* Rh(C2H4)2(acac) on Rh(111), acac: acetylacetonate: rev-vdW-DF2 shortest bond from adsorbate Rh to surface Rh 2.96 Å, shortest bond from adsorbate C to surface Rh 2.15 Å, shortest bond from adsorbate O to surface Rh 2.10 Å, longest Rh-C bond length within the adsorbate 2.15 Å, longest C-C bond length within the adsorbate 1.52 Å, longest Rh-O bond length within the adsorbate 2.11 Å